First-principles data

compound & system & method & remark & log10 of the reaction rate per free site in s⁻¹ from the gas at 1 Torr and 100 °C & log10 of the reaction rate per free site in s⁻¹ from the gas at 1 Torr and 200 °C & log10 of the reaction rate per free site in s⁻¹ from the gas at 1 Torr and 300 °C & log10 of the reaction rate per free site in s⁻¹ from the gas at 1 Torr and 400 °C \\
\hline
SiO2(101) surface (α-cristobalite) bearing 4.9 OH/nm² as single silanols & reaction O-AlMe(OiPr)* + H → O-AlMe* + iPrOH (ligand's removal by a hydrogen atom; following O-H* + AlMe2(OiPr) → O-AlMe(OiPr)* + CH4; the grafted Al is bonded to one O and one OH of the surface), 1.63 nm² cell & transition-state theory on r2SCAN+rVV10 & not checked against measurements; the products lie above the transition state & -7.6 & -4.9 & -3.2 & -1.9 \\